Calculations on 15R-ZnS in R3m, rhombohedral (-4.5% uniaxial strain along [1-100], other dimensions held) with PBEsol yield an E(ε) − E(0) of 16.08 meV/atom and an axial stress under uniaxial loading (tensile positive) of -6.067 GPa.
Calculations on tetragonal YC2 in I4/mmm (+2% uniaxial strain along [110]) with CHGNet 0.3.0 (machine-learned potential) yield an E(ε) − E(0) of 2.465 meV/atom and an axial stress under uniaxial loading (tensile positive) of 2.382 GPa.
Calculations on Ca3GaO in Pm-3m (+0.8% biaxial strain in the (001) plane) with TM (remark: doubtful: the k-mesh, or the interpolation on it, may be too coarse) yield an E(ε) − E(0) of 0.152 meV/atom and a mean in-plane stress (negative in compression) of 0.378 GPa.
Calculations on TlSe-type InGaTe2 (+2% biaxial strain in the (110) plane, other dimensions held) with PET-MAD-S 1.6 (machine-learned potential) yield an E(ε) − E(0) of 4.226 meV/atom and a mean in-plane stress (negative in compression) of 1.037 GPa.
With PBEsol, we obtain for ZnGeN2 in R-3m (+2% biaxial strain in the (10-10) plane, other dimensions held) an E(ε) − E(0) of 10.64 meV/atom and a mean in-plane stress (negative in compression) of 9.480 GPa.
With SevenNet-0 (machine-learned potential), we obtain for NiAuSn in I4/mmm, tetragonal (+1.5% uniaxial strain along [100]) an E(ε) − E(0) of 1.133 meV/atom and an axial stress under uniaxial loading (tensile positive) of 1.364 GPa.
With r²SCAN, we obtain for TaPd2 in Cmcm, orthorhombic (+1.6% biaxial strain in the (001) plane, other dimensions held) (remark: doubtful) an E(ε) − E(0) of 12.86 meV/atom and a mean in-plane stress (negative in compression) of 7.746 GPa.
Calculations on Rb3KI4 in Cmmm (-3% biaxial strain in the (001) plane, other dimensions held) with r²SCAN yield an E(ε) − E(0) of 7.971 meV/atom and a mean in-plane stress (negative in compression) of -0.941 GPa.